First-principles data

r2SCAN+D3(BJ) predicts that TaNb3Se2 [P4mm] has an average volume per atom of 18.7 Å³ per atom. r2SCAN gives TaSi [I41/amd] an average volume per atom of 15.3 Å³ per atom. MS1 gives HfNb2 [Cmmm, No. 65] an average volume per atom of 19.0 Å³ per atom. PET-OMAD-S (machine-learned potential) predicts that CdInPSe [R3m, No. 160] has an average volume per atom of 26.7 Å³ per atom. HSEsol+SOC gives TiW2C2 [Immm, No. 71] an average volume per atom of 11.4 Å³ per atom. AM05 gives Hf4AlB2Te [P-6m2, No. 187] an average volume per atom of 17.8 Å³ per atom. r2SCAN+SOC gives CdZn4S2Te3 [R3m, No. 160] (+1.6% biaxial strain in the (10-10) plane) an average volume per atom of 26.6 Å³ per atom. LDA gives InBr2I [P-1, No. 2] (at 2 GPa) an average volume per atom of 29.3 Å³ per atom.